compound  space group  system  method  remark  work function Φ [eV]
Ta3SiN4  Pm-3m  (310) facet, terminated by TaSiN2 over Ta2N2  r²SCAN  -  3.80
La2Pd4InGa3 intermetallic  P-4m2  (001) facet, terminated by Ga over 2 Pd  r²SCAN  -  4.46
Co2Si3 (cobalt silicide)  P-4c2  (001) facet, terminated by a half-occupied layer of CoSi2 over Co  r²SCAN  -  4.74
LaPtGa2Ge (lanthanum platinum gallium germanide)  I4mm  (101) facet, terminated by Ga over Ge  r²SCAN  -  4.56
CaNi5 intermetallic  P6/mmm  (10-11) facet, terminated by a half-occupied layer of Ni over CaNi2  r²SCAN  -  3.69
Ag2Mn3V3O12 (silver manganese vanadium oxide)  C2/c  (010) facet, terminated by AgO2 (out of Ag4O4) over 2 O  r²SCAN  -  6.07
Cr3GaC (chromium gallium carbide)  Pm-3m  (111) facet, terminated by C over Cr3Ga  r²SCAN  -  5.20
Y4Ni3Pt intermetallic  Pm  (100) facet, terminated by a half-occupied layer of YNi over YNi and Ni  r²SCAN  -  3.10
Ta4AlC3 MAX phase  -  (0001) facet, terminated by Al over Ta  r²SCAN  -  4.17
BaCaAg intermetallic  P21/c  (010) facet, terminated by Ag over Ba  r²SCAN  -  2.54
(O2)PdF5  P1  (011) surface, ending in F over F and O2PdF  r²SCAN+rVV10  The work function lies outside the usual range, so it may be wrong  9.26
LaAu2GaSn intermetallic  P4/nmm  (101) facet, terminated by a half-occupied layer of La over AuGa  r²SCAN  -  3.40
ScFe2 intermetallic  Fd-3m  (100) facet, terminated by a half-occupied layer of Fe over Sc  r²SCAN  -  3.55
V3Sn  Cmcm  (001) surface, ending in V3Sn over V3Sn  r²SCAN  -  4.49
Bi4InTe7 (bismuth indium telluride)  P-3m1  (0001) facet, terminated by Te over Bi, Te and Bi  r²SCAN+rVV10  -  4.80
Ti2BN  Cmcm  (010) surface, ending in Ti over B  r²SCAN  -  3.68